Compound & Symmetry & Case & Functional & Remark & Ionization potential [eV] \\
\hline
nickel(II) metavanadate(001) surface & C2/c, no. 15 & 8.0 Å film & mBEEF & - & 8.4 \\
SrSnF6(001) surface & Fm-3m, no. 225 & 4.4 Å film & HSE06 & - & 10.3 \\
Cs2SrPb2Se4 & C2/m & (100) surface, 8.3 Å film & HSE06 & - & 4.8 \\
ordered In0.75Ga0.25As(11-20) surface & P3m1, no. 156 & 10.5 Å film & PBEsol+D3(BJ) & - & 5.0 \\
Cu2HfSe2Te & C2/m & (110) surface, 11.5 Å film & optB88-vdW & - & 5.5 \\
Sn3PtS8 & P2/m, no. 10 & 2D sheet, 2 layers & revTPSS & - & 6.5 \\
Zn2WO4(001) surface & C2/c, no. 15 & 4.3 Å film & SOGGA & doubtful: the cells may differ in a second way, such as a distortion that only some of them made, so their differences needn't come from the stated change & 5.2 \\
trilithium tantalate(010) surface & C2/m, no. 12 & 6.1 Å film & r2SCAN & - & 7.1 \\
ordered Cd0.2Zn0.8S(100) surface & Imm2, no. 44 & 3.8 Å film & r²SCAN+D3(BJ) & - & 6.3 \\
InMnVF6 & P312 & (11-20) surface, 8.2 Å film & r²SCAN+rVV10 & - & 5.3 \\
silicon monoselenide & Cmc21, no. 36 & 2D sheet, 3 layers & LDA & - & 4.6 \\
TaVO5(100) surface & P4/n, no. 85 & 13.6 Å film & r2SCAN & - & 7.7 \\
silicon ditelluride & P21/c, no. 14 & 2D sheet, 2 layers & HSE03 & - & 5.5 \\
Cu2CrS4 & P-42m, no. 111 & 2D sheet, 2 layers & LDA & - & 5.7 \\
NaMgCuF6 & P312 & (11-20) surface, 7.7 Å film & HSE06 & doubtful: the run may have ended in a false, metastable or unconverged electronic or spin state & 9.7 \\
BaCdS2(001) surface & Pnma, no. 62 & 13.8 Å film & TASK & - & 6.1 \\